DFT results

Q: What does DFT-r2SCAN give for Sn on Hf's site next to a vacancy of O in monoclinic HfO2 [P21/c] (on the O site with 3 Hf neighbours at a mean 2.08 Å, net spin 0 μB at charge +2 and 1 μB at charge +1, in a metastable form at charge +2) (remark: one charge is never the lowest (negative U); the host also self-traps holes; such energies were too low in their lab check)?
A: The photon energy of vertical emission on hole capture at charge +1, if radiative is 0.98 eV and the vertical hole photoionization energy of the defect in charge state +2 is 3.71 eV.